DFT results

Ag5Au (Amm2) / DFT (r2SCAN) / Drude plasma frequency: 8.24 eV / rms Fermi velocity ⟨v_F²⟩^(1/2): 13.0 ×10⁵ m/s / ρλ: 9.68 ×10⁻¹⁶ Ω m² / minimum unscreened plasma frequency: 8.05 eV / largest intraband plasma frequency: 8.44 eV / ρλ product along the best axis: 8.93 ×10⁻¹⁶ Ω m²
La1 N4 Y2 Zr1 (P2/m) / DFT (r2SCAN) / average La Bader charge: 1.69 e / average Y Bader charge: 1.90 e / average Zr Bader charge: 2.17 e / average N Bader charge: -1.91 e
As1 Ba1 N1 (C2/m) / hybrid DFT (HSE06) / calculated bandgap: 0.0 eV
BTON (P4/mmm) / DFT (r2SCAN) / average Ba Bader charge: 1.53 e / average Ta Bader charge: 2.83 e / average O Bader charge: -1.35 e / average N Bader charge: -1.66 e
Au3 Li3 Zn2 (Immm) / DFT (r2SCAN) / CIELAB lightness L*: 89 / color coordinate a*: -1 / CIELAB b* (+ yellow, − blue): 5 / CIELAB chroma C*: 5
Mn1 O6 Te1 Ti1 (P-31c) / hybrid DFT (HSE06) / calculated direct gap E_g^dir: 3.31 eV / calculated fundamental gap including spin–orbit effects: 3.08 eV
NdTaO4 (C2/c) / DFT (r2SCAN) / stiffness coefficient c11: 257 GPa / stiffness coefficient c12: 70.8 GPa / stiffness coefficient c13: 127 GPa / stiffness coefficient c22: 215 GPa / stiffness coefficient c23: 108 GPa / stiffness coefficient c33: 281 GPa
La1 Mg2 Mn1 N4 (Pmn2₁) / DFT (r2SCAN) / electron mass parallel to the c-axis: 1.9 mₑ / electron mass parallel to the a-axis: 1.9 mₑ / electron effective mass along [010]: 2.8 mₑ
La1 Mg1 Zn1 (Pmma) / DFT (r2SCAN) / stiffness coefficient c11: 83.5 GPa / stiffness coefficient c12: 27.8 GPa / stiffness coefficient c13: 29.0 GPa / stiffness coefficient c22: 47.4 GPa / stiffness coefficient c23: 23.8 GPa / stiffness coefficient c33: 93.6 GPa
Ge3 N1 Zr5 (P6₃/mcm) / DFT (r2SCAN) / ε″ (interband, 3 eV): 17 / ε″ (interband, 5 eV): 14
Cu2Au6Ge (C2/m) / DFT (r2SCAN) / G: 18.6 GPa / tensile modulus: 53.2 GPa / Poisson's coefficient ν: 0.43 / density: 15.7 g/cc / incompressibility K: 129 GPa / universal anisotropy factor A_U: 2.3
diphosphorus tetroxide (C2/c) / r2SCAN with spin–orbit coupling / magnitude of the valence-band spin splitting: 0.00 meV / valence-band spin-splitting strength α_v: 0.00 eV Å / spin splitting Δ_CB: 0.00 meV / conduction-band spin-splitting constant α: 0.00 eV Å
scandium(III) oxide (R-3) / DFT (r2SCAN) / Sc 3d orbital occupancy per atom: 1.2 / normalized first moment of the occupied Sc 3d projected density of states about the VBM: -2.08 eV / O 2p orbital occupancy per atom: 5.0 / normalized first moment of the occupied O 2p projected density of states about the VBM: -1.57 eV
As1 Pd6 Sr2 Zn1 (C2/m) / DFT (r2SCAN) / wavelength at the reflectance minimum: 690 nm / reflectance at the local minimum of the reflection spectrum: 48 %
MgFeRh (P4/nmm) / r2SCAN with spin–orbit coupling / magnetization due to electron spin: 0.92 T
Al5 Ti2 Y1 (I4/mmm) / DFT (r2SCAN) / average Y Bader charge: 1.25 e / average Ti Bader charge: 0.81 e / average Al Bader charge: -0.58 e